Computed values

compound; case; theory; remark; result
amorphous SiO₂ surface with an OH density of 4.1 nm⁻²; "reaction O-H* + RuCp2 → O-Ru(C5H5)* + CpH (RuCp2 = bis(cyclopentadienyl)ruthenium) at a full inhibitor layer of trimethoxy(propyl)silane (bound by Si(nPr)(OMe)3 + H* → SiC5H13O2* + CH4O; 2.8 per nm²), cell footprint 1.45 nm²"; HSE06-D3(BJ)//r2SCAN+rVV10; "not checked against measurements; from a constrained structure, not a true saddle; one patch of a glass that a learned potential made; the slab has a lower form"; "saddle-point energy relative to the isolated reactants 5.40 eV; Ea from the adsorbed state 5.95 eV; ΔETS, inhibited minus uninhibited surface, each at its best site 4.63 eV"
clean ruthenium (0001) surface; "reaction [C6H17NSi2]H* + Hf(NMe2)4 → [C6H17NSi2]Hf(NMe2)3* + HNMe2 (Hf(NMe2)4 = tetrakis(dimethylamido)hafnium) at a full inhibitor layer of hexamethyldisilazane (bound by SiMe3(NHSiMe3) → Si2C6H18N* + ½ H2; 1.9 per nm²), cell footprint 1.57 nm²"; optB88-vdW//r2SCAN+rVV10; "not checked against measurements; other bonds change too"; "saddle-point energy relative to the isolated reactants -0.24 eV; Ea from the adsorbed state 0.59 eV; ΔE, separated reactants → adsorbed products -1.10 eV; E(separated products) − E(separated reactants) -0.31 eV"